Calculated properties

Crystal	Symmetry	Case	Functional	Result
Hg3Zn3S5Te	P3m1	-	Stillinger-Weber (force field)	single-crystal elastic constant C44 23.37 GPa; VRH Poisson's ratio 0.350; isotropic aggregate V_P 4.479 km/s; polycrystalline transverse sound velocity 2.152 km/s; Debye temperature from elastic constants 250.6 K
ordered Mg0.75Zn0.25Se	P-43m	with the lattice vectors of ZnCd3Se4	r²SCAN	single-crystal elastic constant C44 27.64 GPa; VRH Poisson's ratio 0.279; isotropic aggregate V_P 4.380 km/s; polycrystalline transverse sound velocity 2.424 km/s; Debye temperature from elastic constants 267.3 K
Cs4MnNi3F12	R-3m	-	PET-OMat-S (machine-learned potential)	single-crystal elastic constant C44 20.20 GPa; VRH Poisson's ratio 0.292; isotropic aggregate V_P 4.018 km/s; polycrystalline transverse sound velocity 2.178 km/s; Debye temperature from elastic constants 282.0 K
Ge3C	P3m1	-	PET-OMAD-S (machine-learned potential)	single-crystal elastic constant C44 16.26 GPa
BaHgSe2	R-3m	-	r²SCAN	single-crystal elastic constant C44 0.41 GPa
BiCo6InN2	P4/mmm	-	PET-OMat-S (machine-learned potential)	single-crystal elastic constant C44 59.78 GPa
MgSc	Pm-3m	with the lattice vectors of MgAg	GGA-PBEsol	single-crystal elastic constant C44 74.45 GPa; direction-averaged Drude plasma frequency 4.357 eV; orientationally averaged ρλ figure of merit 8.766 10⁻¹⁶ Ω m²; VRH Poisson's ratio 0.357
In6AlP5As2	R3m	-	GFN1-xTB (tight binding)	single-crystal elastic constant C44 19.62 GPa; VRH Poisson's ratio 0.349; H_V (empirical estimate) 3.212 GPa; isotropic aggregate V_P 4.427 km/s; polycrystalline transverse sound velocity 2.134 km/s; Debye temperature from elastic constants 241.3 K